Relaxed structures from a DFT study of N on O's site near the interface of SiO2 on the polar faces of Al0.25Ga0.75N

They can include metastable forms and reference structures, such as a clean host or a free molecule. Learned potentials proposed many of the starting structures, and made any amorphous part.

A periodic cell (Al40Ga118H12N151O145Si66, net moment 1 μB), relaxed in HSE06:
532
Lattice="11.0371 11.4701 0 -11.9201 11.4701 0 0.8757 -0.6175 24.9292" pbc="T T T"
N -2.973 7.172 0.477
N -9.174 8.831 0.455
N -3.42 18.65 0.491
N -6.853 11.061 0.595
N -2.063 4.159 0.702
N 0.187 6.449 0.727
N -6.054 7.925 0.686
N 4.653 11.038 0.657
N -2.495 15.606 0.669
N 2.86 17.171 0.725
N -0.268 17.896 0.715
N 3.308 5.698 0.819
N 5.443 7.937 0.75
N 1.482 11.769 0.838
N 0.623 14.815 0.816
N -5.666 16.367 0.775
N 5.803 16.354 0.751
N 1.052 3.389 0.885
N -0.674 9.541 0.852
N -3.691 10.305 0.855
N 7.799 10.324 0.886
N -10.034 11.88 0.891
N -1.491 12.571 0.894
N -4.67 13.365 0.862
N 6.797 13.376 0.897
N -1.158 21.027 0.861
N -1.1 1.136 0.954
N -7.761 14.145 0.971
N 3.706 14.128 0.974
N 2.375 8.758 1.129
Ga -7.378 9.295 1.218
Ga -3.866 16.866 1.246
Ga -1.616 19.17 1.236
Ga -3.444 5.406 1.253
Ga -1.171 7.697 1.251
Ga -4.254 8.496 1.304
Ga 7.243 8.506 1.337
Al -10.419 10.058 1.292
Ga -8.167 12.308 1.332
Ga -0.742 16.135 1.325
Ga 1.489 18.492 1.272
Ga -2.455 2.398 1.43
Ga -0.311 4.696 1.353
Al 5.039 6.173 1.428
Ga 1.924 6.927 1.443
Ga 4.194 9.296 1.395
Al 1.058 10.031 1.424
Al -1.97 10.83 1.409
Ga -5.119 11.547 1.351
Ga 6.375 11.559 1.393
Ga 3.323 12.279 1.354
Al 0.213 13.062 1.42
Ga -2.863 13.833 1.375
Ga 2.367 15.421 1.426
Al 4.584 17.636 1.376
Al 0.6 1.653 1.48
Ga 2.814 3.943 1.462
Al 9.502 10.854 1.46
Ga -5.984 14.634 1.506
Ga 5.475 14.634 1.513
N -3.435 5.445 3.246
N -1.196 7.711 3.232
N -7.362 9.221 3.22
N -3.862 16.909 3.241
N -1.629 19.18 3.216
N 0.673 21.446 3.209
N 0.638 1.639 3.341
N -0.299 4.685 3.303
N 5.026 6.212 3.328
N -4.311 8.475 3.255
N 7.183 8.476 3.288
N 1.094 9.983 3.316
N -2.021 10.781 3.292
N 9.462 10.79 3.331
N -5.136 11.552 3.3
N 6.352 11.559 3.34
N -8.182 12.314 3.301
N 3.298 12.311 3.321
N 0.218 13.094 3.293
N -2.919 13.856 3.325
N -0.73 16.143 3.271
N 4.574 17.683 3.277
N 1.543 18.477 3.256
N 2.828 3.978 3.396
N 1.971 6.964 3.401
N 4.159 9.227 3.366
N 8.546 13.874 3.37
N -5.988 14.665 3.419
N 5.478 14.671 3.425
N 2.379 15.459 3.358
Ga -2.078 4.208 3.937
Ga 0.153 6.464 3.937
Ga -2.962 7.215 3.901
Al -6.047 7.983 3.863
Al 5.462 7.971 3.934
Al 2.402 8.742 3.942
Ga -0.709 9.489 3.902
Ga -3.807 10.268 3.905
Ga 7.679 10.268 3.939
Ga -6.892 11.011 3.921
Ga -9.959 11.791 3.886
Ga 1.524 11.798 3.924
Ga -1.57 12.578 3.91
Ga 9.896 12.591 3.944
Ga 0.603 14.889 3.934
Ga -2.508 15.662 3.911
Al -5.575 16.433 3.933
Al 5.887 16.443 3.924
Al 2.831 17.213 3.906
Ga -0.263 17.937 3.868
Ga -3.384 18.679 3.904
Al 1.954 20.222 3.884
Ga -1.123 20.961 3.869
Ga 1.043 3.431 3.965
Al 3.289 5.719 3.972
Ga 4.602 11.03 3.981
Ga -4.685 13.333 3.961
Ga 6.784 13.346 3.987
Ga -7.775 14.109 3.962
Ga 3.692 14.12 3.956
N -6.055 8.022 5.775
N 5.441 8.011 5.83
N -0.705 9.504 5.839
N -9.972 11.805 5.831
N -1.585 12.573 5.849
N -5.574 16.431 5.827
N 5.892 16.442 5.819
N 2.8 17.221 5.808
N -0.243 17.912 5.844
N 1.973 20.204 5.811
N -1.132 20.975 5.817
N 1.004 3.44 5.895
N -2.03 4.212 5.883
N 3.256 5.739 5.862
N 0.182 6.443 5.896
N -2.951 7.242 5.854
N 2.416 8.731 5.862
N -3.845 10.303 5.866
N 7.637 10.303 5.894
N -6.869 11.001 5.885
N 4.613 11.013 5.931
N 1.507 11.811 5.856
N 9.888 12.579 5.878
N -4.711 13.3 5.897
N 6.761 13.309 5.92
N -7.789 14.108 5.9
N 3.682 14.117 5.895
N 0.563 14.904 5.866
N -2.463 15.673 5.861
N -3.379 18.706 5.856
Al 1.938 6.969 6.443
Al -7.327 9.248 6.448
Ga -2.922 13.858 6.447
Al -0.725 16.158 6.445
Al 1.496 18.447 6.417
Ga 0.628 1.616 6.481
Ga 2.792 3.942 6.474
Al -0.29 4.686 6.475
Ga -3.393 5.461 6.522
Ga 5.035 6.231 6.529
Ga -1.178 7.738 6.483
Ga -4.298 8.505 6.494
Ga 7.2 8.499 6.517
Al 4.16 9.247 6.472
Ga 1.06 10.026 6.469
Ga -2.044 10.78 6.453
Ga 9.447 10.775 6.455
Al -5.143 11.55 6.478
Al 6.342 11.557 6.504
Ga -8.21 12.301 6.483
Ga 3.267 12.313 6.501
Ga 0.18 13.091 6.479
Ga 8.552 13.866 6.466
Ga -6.005 14.646 6.491
Ga 5.464 14.658 6.492
Ga 2.344 15.426 6.45
Ga -3.821 16.922 6.518
Ga 4.577 17.715 6.497
Ga -1.6 19.205 6.46
Ga 0.626 21.496 6.457
N 1.935 6.951 8.344
N -0.729 16.132 8.33
N 1.495 18.429 8.321
N 0.658 1.573 8.424
N 2.816 3.909 8.404
N -0.291 4.659 8.354
N -1.2 7.769 8.423
N -7.293 9.227 8.361
N 4.191 9.228 8.38
N -10.403 10.09 8.421
N 1.068 10.091 8.429
N -2.036 10.766 8.387
N 9.452 10.763 8.39
N -5.153 11.573 8.375
N 6.331 11.576 8.395
N -8.241 12.348 8.436
N 3.234 12.355 8.448
N 0.209 13.047 8.418
N -2.934 13.85 8.367
N 8.545 13.853 8.383
N -6.045 14.693 8.445
N 5.429 14.699 8.443
N 2.37 15.389 8.384
N -1.631 19.237 8.406
N -3.439 5.442 8.473
N 5.074 6.238 8.514
N -4.341 8.48 8.459
N 7.15 8.476 8.476
N -3.874 16.907 8.47
N 4.624 17.716 8.49
Ga 0.119 6.457 8.944
Ga 2.388 8.758 8.908
Al -7.795 14.139 8.939
Al 3.677 14.15 8.932
Ga -0.315 17.926 8.933
Ga 1.948 20.228 8.911
Ga 1.038 3.385 9.046
Ga -2.06 4.163 9.025
Ga 3.287 5.675 9.034
Ga -3.816 10.279 8.999
Ga 7.672 10.279 9.003
Ga -6.91 11.036 9.02
Ga 4.569 11.039 9.023
Al -9.957 11.835 9.049
Al 1.513 11.836 9.048
Ga -1.607 12.569 8.973
Ga 9.877 12.569 8.975
Ga -4.703 13.374 9.015
Ga 6.774 13.382 9.021
Ga 0.595 14.858 9.035
Ga -2.495 15.629 9.013
Ga 2.841 17.152 9.023
Ga -2.964 7.239 9.108
Al -6.051 8.005 9.146
Ga -0.697 9.537 9.083
Al -5.589 16.415 9.142
Al 5.881 16.424 9.133
Ga -3.392 18.702 9.104
Ga -1.131 21.002 9.076
Al 5.435 8.003 9.156
N 2.364 8.684 10.834
N -7.831 14.193 10.773
N 3.641 14.201 10.764
N 1.923 20.156 10.848
N -2.046 4.107 10.935
N 0.156 6.487 10.866
N -3.782 10.29 10.916
N 7.703 10.291 10.916
N -1.621 12.584 10.874
N 9.862 12.587 10.877
N -2.483 15.572 10.923
N -0.28 17.953 10.857
N 0.992 3.31 10.991
N 3.208 5.721 11.013
N -2.944 7.244 11.045
N -6.945 11.019 11.007
N 4.53 11.025 11.012
N -9.925 11.856 11
N 1.543 11.855 10.994
N -4.662 13.382 10.963
N 6.814 13.388 10.966
N 0.55 14.777 10.98
N 2.764 17.192 11.005
N -3.375 18.706 11.042
N -6.134 8.078 11.138
N 5.35 8.079 11.142
N -0.648 9.58 11.079
N -5.605 16.401 11.104
N 5.87 16.409 11.092
N -1.085 21.047 11.075
Al 1.88 6.952 11.151
Al 1.438 18.422 11.163
Ga -0.281 4.675 11.529
Ga -2.044 10.83 11.539
Ga 9.441 10.831 11.534
Ga -5.125 11.581 11.507
Ga 6.355 11.584 11.5
Ga -8.114 12.467 11.491
Ga 3.349 12.471 11.459
Al -2.897 13.837 11.545
Al 8.581 13.839 11.545
Ga -0.721 16.141 11.52
Al 0.551 1.539 11.557
Ga 2.753 3.892 11.644
Al -7.533 9.332 11.649
Al 3.941 9.332 11.631
Ga -10.296 10.048 11.569
Ga 1.181 10.042 11.576
Al 0.104 13.006 11.554
Ga -6.096 14.548 11.567
Ga 5.378 14.56 11.559
Ga 2.307 15.363 11.642
Ga -3.322 5.41 11.658
Ga -1.145 7.738 11.736
Ga -4.26 8.541 11.68
Ga 7.228 8.538 11.669
Ga -3.756 16.873 11.657
Ga -1.58 19.204 11.735
Ga 4.971 6.22 11.8
Ga 4.527 17.689 11.797
O -6.847 13.452 13.017
O 4.633 13.516 13.014
O -8.8 9.731 13.108
O 2.617 9.724 13.07
O 0.233 0.956 13.173
H 2.808 3.794 13.166
O -0.218 12.416 13.169
O -2.611 13.607 13.236
O 8.865 13.605 13.236
H 2.357 15.262 13.166
O -0.118 5.174 13.259
H -0.948 7.86 13.256
O -5 11.404 13.277
O 6.497 11.385 13.264
O -0.553 16.619 13.256
H -1.365 19.315 13.253
O -2.808 5.277 13.377
O -3.968 8.924 13.448
O 7.557 8.909 13.431
O -3.239 16.712 13.375
O 4.939 6.103 13.631
O 4.502 17.536 13.627
O -2.414 11.046 13.72
O 9.087 11.045 13.717
Si -1.633 12.552 13.946
Si 9.852 12.56 13.944
Si -3.999 10.417 14.027
Si 7.511 10.401 14.007
Si -1.421 5.267 14.186
Si -1.853 16.706 14.186
Si -6.734 13.748 14.624
Si 4.757 13.81 14.615
O 3.236 7.739 14.69
Si -8.497 9.282 14.692
Si 2.945 9.315 14.655
O 2.801 19.172 14.659
O 4.327 10.12 14.815
O -5.57 14.896 14.764
O 5.912 14.961 14.767
O -7.118 10.054 14.945
Si 4.101 6.389 14.975
Si 3.666 17.83 14.971
O -8.215 14.188 15.098
O -1.339 4.024 15.208
O 2.975 5.24 15.237
O -1.423 6.578 15.174
O 3.282 14.2 15.155
O -1.766 15.474 15.221
O 2.526 16.698 15.242
O -1.86 18.018 15.171
O -0.863 1.478 15.477
O -4.584 10.486 15.544
O 6.895 10.46 15.511
O -6.331 12.499 15.55
O 5.224 12.543 15.471
O -1.306 12.929 15.48
O 1.136 3.251 15.649
O 1.784 9.614 15.741
Si 5.36 10.968 15.727
O 0.699 14.694 15.699
Si 2.671 3.747 15.787
O -9.625 9.556 15.819
Si 2.227 15.221 15.832
O -3.763 5.62 15.898
Si -6.122 10.934 15.86
O -4.213 17.067 15.878
Si -0.426 2.974 15.987
Si -0.87 14.418 16.01
Si -4.836 15.554 16.061
Si 6.658 15.576 16.073
O -6.474 6.569 16.345
O 5.001 6.585 16.346
Si -2.57 6.695 16.286
Si -3.018 18.14 16.271
O -2.907 8.283 16.522
O 8.598 8.269 16.493
O -0.696 9.77 16.556
O -1.031 21.109 16.628
O -3.814 14.496 16.728
O 7.683 14.512 16.727
Si 0.819 9.418 17.049
O -6.033 15.74 17.139
O 4.837 10.677 17.206
O 5.47 15.744 17.166
Si 0.489 20.86 17.157
Si -2.099 9.447 17.323
Si 9.436 9.392 17.322
O 2.973 3.737 17.354
O -6.585 10.615 17.366
O 2.505 15.27 17.402
O -0.86 3.093 17.553
O -3 10.759 17.64
O 8.602 10.761 17.578
O -1.331 14.52 17.572
Si 5.525 5.754 17.67
O -2.053 6.204 17.739
O 0.806 7.893 17.663
Si 5.108 17.233 17.679
O -2.521 17.657 17.733
O 0.596 19.407 17.914
Si -2.412 2.993 18.055
Si -2.888 14.445 18.067
O -10.101 10.534 18.236
O 1.31 10.489 18.186
O -4.601 6.285 18.503
O 6.85 6.269 18.5
Si 3.036 4.6 18.694
O 4.309 5.606 18.715
Si 4.909 11.142 18.735
O 3.909 17.101 18.744
O 1.707 5.528 18.792
O -1.625 8.983 18.806
O 8.467 13.076 18.842
Si 2.641 16.088 18.765
O -2.105 20.382 18.824
Si -3.086 5.791 18.916
Si -6.605 11.063 18.918
Si 8.013 11.54 18.894
O -3.087 13.075 18.874
Si -3.552 17.251 18.913
Si 1.233 7.062 19.016
Si -3.524 11.537 18.982
O 6.432 11.495 19.038
O 4.043 12.487 18.995
O 1.34 17.022 18.986
O -2.911 4.181 19.055
O -7.515 12.4 19.103
O -3.381 15.642 19.055
O -5.093 11.466 19.238
Si 0.889 18.545 19.282
O 2.532 7.887 19.479
O 4.406 9.834 19.536
Si 1.192 11.068 19.714
O 3.239 3.448 19.802
O -7.1 9.779 19.797
Si -10.31 11.089 19.758
O 2.872 14.911 19.838
O 1.674 12.594 19.929
O 2.016 1.167 19.964
Si 3.127 13.331 20.044
O 2.12 19.29 20.018
Si -8.437 13.344 20.067
O 0.062 6.939 20.159
Si 9.873 9.841 20.158
Si -1.562 9.877 20.163
O 8.579 10.787 20.214
O -0.333 10.914 20.187
O 11.114 10.863 20.166
O -2.602 6.514 20.27
Si 3.232 9.067 20.309
O -2.868 10.803 20.269
O -3.072 17.967 20.271
O -0.4 18.382 20.273
Si -8.269 9.123 20.716
O 2.102 10.158 20.692
O -9.416 10.257 20.813
Si -1.307 7.15 21.006
Si -1.803 18.604 21.047
O -1.462 8.738 21.282
O -1.965 20.196 21.302
O 3.907 13.314 21.456
O -7.68 13.377 21.492
O 3.767 8.361 21.633
O 5.367 11.2 22.11
O -6.102 11.308 22.109
O -7.867 8.685 22.235
O -1.382 6.496 22.523
Si 4.819 12.623 22.578
Si -6.742 12.688 22.589
O -1.906 17.945 22.553
O 1.718 7.266 23.107
Si 3.148 8.008 23.067
O -5.375 8.653 23.177
O 6.157 8.67 23.176
O 4.919 15.674 23.229
O -0.006 4.34 23.311
O 5.421 4.6 23.283
O 1.207 11.703 23.329
O 6.009 13.427 23.339
O -0.466 15.807 23.265
O 1.12 18.783 23.259
O -1.252 1.952 23.388
O -2.684 4.141 23.413
O -4.093 6.253 23.387
O -1.492 13.367 23.361
O -5.647 13.592 23.361
O -3.145 15.459 23.378
O 2.32 16.161 23.36
O 1.547 0.88 23.535
O 2.761 4.612 23.465
O 7.349 6.315 23.461
Ga -5.476 10.398 23.525
O -2.799 8.313 23.571
O 8.726 8.376 23.596
Ga 6.019 10.393 23.578
O -3.724 10.905 23.596
O 7.76 10.945 23.647
O 4.229 18.085 23.551
Si 2.259 19.852 23.563
Ga 1.237 5.59 23.689
Si -2.527 6.73 23.655
O -9.478 9.86 23.708
O -1.158 10.28 23.652
O 10.334 10.372 23.653
O -7.808 12.118 23.74
Ga 6.584 15.192 23.723
Ga -4.933 15.301 23.742
Ga 0.762 17.045 23.687
Si -3.008 18.267 23.695
Si -1.253 3.491 23.815
N 4.346 6.933 23.756
Si -5.332 7.243 23.838
O 2.909 9.522 23.752
Ga -0.511 11.953 23.84
O 3.724 12.14 23.75
Si -1.677 14.904 23.777
Ga -0.199 0.613 23.902
Si 6.054 7.292 23.903
Si 3.771 16.546 23.853
Si 4.136 5.226 23.955
Si -2.637 9.832 24.016
Si 8.866 9.888 24.049
Si 2.508 11.098 24
Si -9.211 11.412 24.064
H 1.56 14.237 24.725
H 1.973 2.771 24.791
H 0.182 9.004 24.759
H -3.835 12.718 24.769
H 7.639 12.712 24.803
H -0.339 20.515 24.773
H 4.662 13.525 24.889
H -6.786 13.575 24.886
